Simulation summary

At the DFT-r2SCAN level, the recoil ejection of SiH from the surface of hydrogen-terminated Si0.5Ge0.5 (100) in the 2×1 reconstruction with singly capped dimer atoms (kick along the outward normal to the group SiH as a whole, which has 2 Si-Ge and 1 Si-Si bonds to the surface and whose Si lies 1.50 Å below the highest atom, 1.22 nm² cell at 0 K) shows an average Si-Ge bond length to the surface before the kick of 2.42 Å, a length of its Si-Si bond to the surface (before the kick) of 2.35 Å, a Si–H distance inside the group before the recoil kick of 1.49 Å and a total QTAIM charge of the group prior to recoil of 0.20 e.